Calculated properties

With r²SCAN+rVV10 + harmonic transition-state theory on rescaled r²SCAN geometries and vibrations, we obtain for Br_i migration in cobalt monosilicide (P2_13, #198) (via kick-out of Co by Br, p(HBr) = p(H2) = 1 bar, assuming the dilute limit and no compound formation) (remark: not checked against measurements; the small cell strains the interstitial, raising its energy; the small cell strains the saddle, raising its energy; one saddle of the network is mostly a move of host atoms, with an assumed prefactor; an unconverged hop may be higher) a log10 of the permeability in atoms/(m s) (100 °C) of -153.9, a log10 of the permeability in atoms/(m s) (400 °C) of -78.0 and a log10 of the permeability in atoms/(m s) (800 °C) of -42.8.

Calculations on O_i migration in niobium mononitride (P-6m2, #187) (∥ [001] (fastest axis), P_O2 = 1 bar, hypothetical dilute solid solution with no compound formed) with RPBE + harmonic transition-state theory on rescaled r²SCAN geometries and vibrations (remark: not checked against measurements; a lower path may have been missed) yield a log10 of the permeability in atoms/(m s) (100 °C) of -32.7, a log10 of the permeability in atoms/(m s) (400 °C) of -10.2 and a log10 of the permeability in atoms/(m s) (800 °C) of 0.2.